compound  symmetry  theory  result
Lu₅Ge₃O  P6₃/mcm, #193  r²SCAN  orbital-resolved DOS at EF for Lu 5d (eV⁻¹ per Lu atom) 0.45; orbital-resolved DOS at EF for Lu 4f (eV⁻¹ per Lu atom) 0.002; orbital-resolved DOS at EF for Ge 4s (eV⁻¹ per Ge atom) 0.003; orbital-resolved DOS at EF for Ge 4p (eV⁻¹ per Ge atom) 0.044; orbital-resolved DOS at EF for O 2p (eV⁻¹ per O atom) 0.034
YRh₃Ge₂  P6/mmm, #191  r²SCAN  orbital-resolved DOS at EF for Y 4d (eV⁻¹ per Y atom) 0.33; orbital-resolved DOS at EF for Rh 4d (eV⁻¹ per Rh atom) 0.22; orbital-resolved DOS at EF for Ge 4s (eV⁻¹ per Ge atom) 0.027; orbital-resolved DOS at EF for Ge 4p (eV⁻¹ per Ge atom) 0.18
ScNiB₄  I4/mmm, #139  r²SCAN  orbital-resolved DOS at EF for Sc 3d (eV⁻¹ per Sc atom) 0.55; orbital-resolved DOS at EF for Ni 3d (eV⁻¹ per Ni atom) 0.54; orbital-resolved DOS at EF for B 2p (eV⁻¹ per B atom) 0.11
Mg₁₆TiAl₁₂  I4̄3m, #217  r²SCAN  orbital-resolved DOS at EF for Ti 3d (eV⁻¹ per Ti atom) 2.18; orbital-resolved DOS at EF for Al 3p (eV⁻¹ per Al atom) 0.33
Sr₄Sn₂Bi₅  P2/m, #10  r2SCAN+rVV10  orbital-resolved DOS at EF for Sr 4d (eV⁻¹ per Sr atom) 0.24; orbital-resolved DOS at EF for Sn 5s (eV⁻¹ per Sn atom) 0.054; orbital-resolved DOS at EF for Sn 5p (eV⁻¹ per Sn atom) 0.36; orbital-resolved DOS at EF for Bi 6s (eV⁻¹ per Bi atom) 0.034; orbital-resolved DOS at EF for Bi 6p (eV⁻¹ per Bi atom) 0.49
Ca₂Rh₁₂Si₇  P6̄, #174  r²SCAN  orbital-resolved DOS at EF for Ca 3d (eV⁻¹ per Ca atom) 0.19; orbital-resolved DOS at EF for Rh 4d (eV⁻¹ per Rh atom) 0.55; orbital-resolved DOS at EF for Si 3p (eV⁻¹ per Si atom) 0.26
BaPd₄Ag₂  I4/mmm, #139  r²SCAN  orbital-resolved DOS at EF for Ba 5d (eV⁻¹ per Ba atom) 0.34; orbital-resolved DOS at EF for Pd 4d (eV⁻¹ per Pd atom) 0.27; orbital-resolved DOS at EF for Ag 4d (eV⁻¹ per Ag atom) 0.046
YPd₈Cu₄  I4/mmm, #139  r²SCAN  orbital-resolved DOS at EF for Y 4d (eV⁻¹ per Y atom) 0.28; orbital-resolved DOS at EF for Pd 4d (eV⁻¹ per Pd atom) 0.40; orbital-resolved DOS at EF for Cu 3d (eV⁻¹ per Cu atom) 0.13
TiMn₃Rh₄  P4/mmm, #123  r²SCAN  orbital-resolved DOS at EF for Ti 3d (eV⁻¹ per Ti atom) 0.36; orbital-resolved DOS at EF for Mn 3d (eV⁻¹ per Mn atom) 0.36; orbital-resolved DOS at EF for Rh 4d (eV⁻¹ per Rh atom) 0.50
RbNbNiS₃  P2₁/m, #11  r²SCAN  orbital-resolved DOS at EF for Ni 3d (eV⁻¹ per Ni atom) 0.19; orbital-resolved DOS at EF for Nb 4d (eV⁻¹ per Nb atom) 0.15; orbital-resolved DOS at EF for S 3p (eV⁻¹ per S atom) 0.037
PdAu₂O₄  P4/ncc, #130  r²SCAN  orbital-resolved DOS at EF for Pd 4d (eV⁻¹ per Pd atom) 0.29; orbital-resolved DOS at EF for Au 5d (eV⁻¹ per Au atom) 0.065; orbital-resolved DOS at EF for O 2p (eV⁻¹ per O atom) 0.046
NiRh₄  Immm, #71  r²SCAN  orbital-resolved DOS at EF for Ni 3d (eV⁻¹ per Ni atom) 1.20; orbital-resolved DOS at EF for Rh 4d (eV⁻¹ per Rh atom) 1.29
IrPdCuGa  F4̄3m, #216  r²SCAN  orbital-resolved DOS at EF for Ir 5d (eV⁻¹ per Ir atom) 0.64; orbital-resolved DOS at EF for Pd 4d (eV⁻¹ per Pd atom) 0.25; orbital-resolved DOS at EF for Cu 3d (eV⁻¹ per Cu atom) 0.17; orbital-resolved DOS at EF for Ga 4s (eV⁻¹ per Ga atom) 0.022; orbital-resolved DOS at EF for Ga 4p (eV⁻¹ per Ga atom) 0.12
delta-MoN  P63mc  r²SCAN  orbital-resolved DOS at EF for Mo 4d (eV⁻¹ per Mo atom) 0.53; orbital-resolved DOS at EF for N 2p (eV⁻¹ per N atom) 0.12
Ba₈InAl₂  Immm, #71  r²SCAN  orbital-resolved DOS at EF for Ba 5d (eV⁻¹ per Ba atom) 0.37; orbital-resolved DOS at EF for In 5s (eV⁻¹ per In atom) 0.011; orbital-resolved DOS at EF for In 5p (eV⁻¹ per In atom) 0.72; orbital-resolved DOS at EF for Al 3p (eV⁻¹ per Al atom) 0.44
VMo₂B₂  Cmmm, #65  r²SCAN  orbital-resolved DOS at EF for V 3d (eV⁻¹ per V atom) 0.97; orbital-resolved DOS at EF for Mo 4d (eV⁻¹ per Mo atom) 0.46; orbital-resolved DOS at EF for B 2p (eV⁻¹ per B atom) 0.067